First-principles data

Formula  Space group  Theory  Remark  Enthalpy of formation [eV atom⁻¹]
LaAuCu2  R3m  DFT-r2SCAN  -  -0.38
Cs2H2Te  C2/c  DFT-r2SCAN  -  -0.76
In2CoSn  F-43m  SCAN  doubtful: it includes the strain energy of another functional's geometry  0.60
MgRuGa  Cmcm  DFT-PBEsol  -  -0.23
SrZn5Se6  C2/m  DFT-PBEsol  -  -0.65
In2ZnN  Cmcm  vdW-DF  doubtful: it includes the strain energy of another functional's geometry  0.31
NbZr3Se6Te2  P3m1  r2SCAN+D3(BJ)  -  -1.15
SrO4 (strontium superoxide)  P2/m  RPA@r2SCAN  -  -1.05
CaPbSeS  P4mm  SevenNet-0 (machine-learned potential)  -  -1.29
GaSiO3  P-31m  BLYP  -  -2.20
HfMo2C2  R-3m  DFT-PBEsol  -  -0.46
Zr4InCdC2  P-6m2  DFT-r2SCAN  -  -0.77
Si6S5  C2/m  TM  doubtful: it includes the strain energy of another functional's geometry  -0.01
SnAu2SbBi2  Cm  DFT-HSE06  doubtful: it relaxed to a cell whose proportions differ from the given one's by over 8%  0.00
Sr3NiBi2O9  P-3m1  optB88-vdW  doubtful: it includes the strain energy of another functional's geometry  -1.93
C20H14P2O2  P-1  SOGGA11  doubtful: it includes the strain energy of another functional's geometry  0.00
Y6ScInN8  P2/m  WC  doubtful: it includes the strain energy of another functional's geometry  -1.63
SrCaAu2Sn2  P-3m1  PET-OMat-S (machine-learned potential)  -  -0.72
LaPt3  Pm-3m  DFT (LDA)  -  -0.83
WCo8  I4/mmm  DFT-HSE06  -  0.00
NdAuAl  P-62m  DFT-r2SCAN  -  -0.80
Pt5Ni4Cu  P4/mmm  DFT-PBEsol  -  -0.10
SnPbSSe  Pmmn  MS0  -  -0.40
VAg8  I4/mmm  PET-OMat-S (machine-learned potential)  -  0.14